* Ta2WN3 (P-6), -1.5% uniaxial strain along [0001]: PBE DOS near E$_{F}$ (about ±0.2 eV) 0.371 states/eV per atom, strain-induced change in total energy 3.972 meV/atom, σ$_{uniaxial}$ (tensile > 0) -7.503 GPa
* WMoN2 (Pmm2), +0.5% biaxial strain in the (010) plane: PBE DOS near E$_{F}$ (about ±0.2 eV) 0.505 states/eV per atom, average v$_{F}$ 5.656 10⁵ m/s, strain-induced change in total energy 1.001 meV/atom, direction-averaged in-plane stress σ$_{ip}$ (positive for tension) 3.056 GPa
* MoNbS$_{3}$Se (P3m1), pressure: 1.5 GPa: LDA DOS near E$_{F}$ (about ±0.2 eV) 0.443 states/eV per atom
* RhRu$_{5}$ (C2/m), +1.6% equibiaxial strain in (001): r2SCAN+rVV10 DOS near E$_{F}$ (about ±0.2 eV) 1.059 states/eV per atom
* IrTiSr$_{2}$S$_{6}$ (I4/m): LAK DOS near E$_{F}$ (about ±0.2 eV) 0.412 states/eV per atom
* B2 MnPd (Pm-3m): r²SCAN (remark: not the ground state) DOS near E$_{F}$ (about ±0.2 eV) 0.475 states/eV per atom, average v$_{F}$ 7.037 10⁵ m/s, electron spin polarization in an energy window around E$_{F}$ -35.67 %, max. atomic spin moment m$_{s}$ 4.152 Bohr magnetons [observed: MnPd (P4/mmm): ordered moment = 4.4 μB (for Mn, neutron diffraction)]
* hexagonal close-packed osmium, +1.5% equibiaxial strain in (0001): r²SCAN DOS near E$_{F}$ (about ±0.2 eV) 0.563 states/eV per atom, average v$_{F}$ 8.036 10⁵ m/s, strain-induced change in total energy 16.75 meV/atom, direction-averaged in-plane stress σ$_{ip}$ (positive for tension) 12.21 GPa
* CuPdCo (P$\bar{3}$m1), +1.5% equibiaxial strain in (0001), other strain components zero: LAK DOS near E$_{F}$ (about ±0.2 eV) 0.663 states/eV per atom, electron spin polarization in an energy window around E$_{F}$ -58.25 %, max. atomic spin moment m$_{s}$ 2.124 Bohr magnetons
* Pd$_{3}$PtGe$_{2}$Si$_{2}$ (Pm), shear strain of +4.5% between the [010] and [001] directions: revTPSS DOS near E$_{F}$ (about ±0.2 eV) 0.260 states/eV per atom
* PdCoPtMn (P4mm), cell parameters taken from MnFeCoPd: vdW-DF-C09 DOS near E$_{F}$ (about ±0.2 eV) 1.357 states/eV per atom, average v$_{F}$ 2.205 10⁵ m/s, electron spin polarization in an energy window around E$_{F}$ -41.99 %, max. atomic spin moment m$_{s}$ 3.450 Bohr magnetons
* HfTiCN (P4/mmm), uniaxially strained by -1.6% along [001]: r²SCAN DOS near E$_{F}$ (about ±0.2 eV) 0.289 states/eV per atom, average v$_{F}$ 6.797 10⁵ m/s, strain-induced change in total energy 5.255 meV/atom, σ$_{uniaxial}$ (tensile > 0) -9.935 GPa
* Ni3Pt (R-3m), on the lattice of Ni3Fe: PBEsol DOS near E$_{F}$ (about ±0.2 eV) 1.467 states/eV per atom, average v$_{F}$ 2.920 10⁵ m/s, electron spin polarization in an energy window around E$_{F}$ -71.24 %, max. atomic spin moment m$_{s}$ 0.623 Bohr magnetons, direction-averaged ω$_{p}$ 7.232 eV, ab-plane unscreened plasma frequency 7.588 eV
* TiHf$_{3}$Te$_{8}$, freestanding sheet: LDA (remark: doubtful) DOS near E$_{F}$ (about ±0.2 eV) 0.297 states/eV per atom
* Zr2Ta3C5 (R-3m), -1.2% biaxial strain in the (0001) plane: RPBE DOS near E$_{F}$ (about ±0.2 eV) 0.264 states/eV per atom
* IrPtSi2 (P21/m): r²SCAN DOS near E$_{F}$ (about ±0.2 eV) 0.125 states/eV per atom
* SnSi$_{4}$CGe$_{4}$ (R3m), pressure: 9 GPa: LDA DOS near E$_{F}$ (about ±0.2 eV) 0.168 states/eV per atom
* B2 PdZn (Pm-3m): LDA DOS near E$_{F}$ (about ±0.2 eV) 0.417 states/eV per atom, average v$_{F}$ 6.628 10⁵ m/s
* CoNi2Cu (P3m1): LDA DOS near E$_{F}$ (about ±0.2 eV) 1.144 states/eV per atom, average v$_{F}$ 2.620 10⁵ m/s, electron spin polarization in an energy window around E$_{F}$ -68.26 %, max. atomic spin moment m$_{s}$ 1.670 Bohr magnetons
* Al2Cu (P-3m1), +2.4% biaxial strain in the (0001) plane: LDA DOS near E$_{F}$ (about ±0.2 eV) 0.249 states/eV per atom
* WSnS$_{2}$Se$_{2}$ (P2/m), pressure: 1 GPa: r2SCAN+rVV10 DOS near E$_{F}$ (about ±0.2 eV) 0.346 states/eV per atom
* Ga2AlNSb2 (I-4m2): LDA DOS near E$_{F}$ (about ±0.2 eV) 0.341 states/eV per atom
* AlBNAs (P3m1), on the lattice of AlBNP: LDA DOS near E$_{F}$ (about ±0.2 eV) 0.167 states/eV per atom
* GePb$_{2}$C$_{2}$ (R3m): rev-vdW-DF2 DOS near E$_{F}$ (about ±0.2 eV) 0.414 states/eV per atom
* ZrTa2N3 (P-3m1): PBE DOS near E$_{F}$ (about ±0.2 eV) 0.381 states/eV per atom